DFT results

formula	symmetry	method	result
CaGa5	I4/mmm	r²SCAN	Im ε_inter at ħω = 3 eV 26; Im ε_inter at ħω = 5 eV 5.8
Zr3Ni	Cmcm	r²SCAN	Im ε_inter at ħω = 0.5 eV 78; Im ε_inter at ħω = 0.75 eV 59; Im ε_inter at ħω = 1 eV 50; Im ε_inter at ħω = 1.25 eV 43; Im ε_inter at ħω = 1.5 eV 37; Im ε_inter at ħω = 2 eV 24
Mg6ZnSb	Amm2	r²SCAN	Im ε_inter at ħω = 0.5 eV 97; Im ε_inter at ħω = 0.75 eV 82; Im ε_inter at ħω = 1 eV 93; Im ε_inter at ħω = 1.25 eV 64; Im ε_inter at ħω = 1.5 eV 46; Im ε_inter at ħω = 2 eV 32
BaPd3Al5	Cmcm	r²SCAN	Im ε_inter at ħω = 3 eV 9.4; Im ε_inter at ħω = 5 eV 4.9
Y6C2Te3S	C2/m	r²SCAN	Im ε_inter at ħω = 0.5 eV 2.5; Im ε_inter at ħω = 0.75 eV 0.88; Im ε_inter at ħω = 1 eV 0.45; Im ε_inter at ħω = 1.25 eV 0.91; Im ε_inter at ħω = 1.5 eV 1.4; Im ε_inter at ħω = 2 eV 6.9
YSc5Ga6	Immm	r²SCAN	Im ε_inter at ħω = 3 eV 16; Im ε_inter at ħω = 5 eV 8.5
LaMg2Cu9	P63/mmc	r²SCAN	Im ε_inter at ħω = 3 eV 9.4; Im ε_inter at ħω = 5 eV 5.9
Y3PdAu2In3	P-62m	r²SCAN	Im ε_inter at ħω = 0.5 eV 14; Im ε_inter at ħω = 0.75 eV 20; Im ε_inter at ħω = 1 eV 32; Im ε_inter at ħω = 1.25 eV 26; Im ε_inter at ħω = 1.5 eV 28; Im ε_inter at ħω = 2 eV 16
ZrNi6Ge6	P6/mmm	r²SCAN	Im ε_inter at ħω = 0.5 eV 40; Im ε_inter at ħω = 0.75 eV 23; Im ε_inter at ħω = 1 eV 20; Im ε_inter at ħω = 1.25 eV 27; Im ε_inter at ħω = 1.5 eV 23; Im ε_inter at ħω = 2 eV 23
Y3GaTe2	Immm	r2SCAN+rVV10	Im ε_inter at ħω = 3 eV 8.1; Im ε_inter at ħω = 5 eV 6.9
Pd4InSb12	Im-3	r2SCAN+rVV10	Im ε_inter at ħω = 0.5 eV 91; Im ε_inter at ħω = 0.75 eV 55; Im ε_inter at ħω = 1 eV 38; Im ε_inter at ħω = 1.25 eV 31; Im ε_inter at ħω = 1.5 eV 25; Im ε_inter at ħω = 2 eV 23
Nb5Cu	Cmmm	r²SCAN	Im ε_inter at ħω = 0.5 eV 117; Im ε_inter at ħω = 0.75 eV 76; Im ε_inter at ħω = 1 eV 62; Im ε_inter at ħω = 1.25 eV 45; Im ε_inter at ħω = 1.5 eV 37; Im ε_inter at ħω = 2 eV 26
ScCu2Au8	C2/m	r²SCAN	Im ε_inter at ħω = 0.5 eV 84; Im ε_inter at ħω = 0.75 eV 49; Im ε_inter at ħω = 1 eV 43; Im ε_inter at ħω = 1.25 eV 38; Im ε_inter at ħω = 1.5 eV 31; Im ε_inter at ħω = 2 eV 17
La2Ni4ZnSi3	P-4m2	r²SCAN	Im ε_inter at ħω = 3 eV 11; Im ε_inter at ħω = 5 eV 9.5
Fe7Al4Ge6	Im-3m	r²SCAN	Im ε_inter at ħω = 3 eV 16; Im ε_inter at ħω = 5 eV 16
La3Al2Ge2	C2/m	r²SCAN	Im ε_inter at ħω = 0.5 eV 39; Im ε_inter at ħω = 0.75 eV 30; Im ε_inter at ħω = 1 eV 21; Im ε_inter at ħω = 1.25 eV 18; Im ε_inter at ħω = 1.5 eV 19; Im ε_inter at ħω = 2 eV 19
Ru2AgZn9	P4/mmm	r²SCAN	Im ε_inter at ħω = 0.5 eV 39; Im ε_inter at ħω = 0.75 eV 32; Im ε_inter at ħω = 1 eV 32; Im ε_inter at ħω = 1.25 eV 34; Im ε_inter at ħω = 1.5 eV 29; Im ε_inter at ħω = 2 eV 24
Y3Mg3PdCuZn	P-6	r²SCAN	Im ε_inter at ħω = 0.5 eV 89; Im ε_inter at ħω = 0.75 eV 49; Im ε_inter at ħω = 1 eV 30; Im ε_inter at ħω = 1.25 eV 24; Im ε_inter at ħω = 1.5 eV 22; Im ε_inter at ħω = 2 eV 18
Au2Ga3Al	P-4m2	r²SCAN	Im ε_inter at ħω = 3 eV 15; Im ε_inter at ħω = 5 eV 4.5
WMn2B4	Immm	r²SCAN	Im ε_inter at ħω = 0.5 eV 50; Im ε_inter at ħω = 0.75 eV 41; Im ε_inter at ħω = 1 eV 36; Im ε_inter at ħω = 1.25 eV 31; Im ε_inter at ħω = 1.5 eV 27; Im ε_inter at ħω = 2 eV 22
A-site-ordered perovskite YCu3Mn4O12	Im-3	r2SCAN+U	Im ε_inter at ħω = 3 eV 6.0; Im ε_inter at ħω = 5 eV 6.3
PrNi3In6	Pmmn	r²SCAN	Im ε_inter at ħω = 3 eV 17; Im ε_inter at ħω = 5 eV 7.8
La4PtS7	C2/m	r²SCAN	Im ε_inter at ħω = 0.5 eV 0.31; Im ε_inter at ħω = 0.75 eV 0.46; Im ε_inter at ħω = 1 eV 1.2; Im ε_inter at ħω = 1.25 eV 0.94; Im ε_inter at ħω = 1.5 eV 1.1; Im ε_inter at ħω = 2 eV 0.97
ScZrGe	I4/mmm	r²SCAN	Im ε_inter at ħω = 3 eV 14; Im ε_inter at ħω = 5 eV 8.6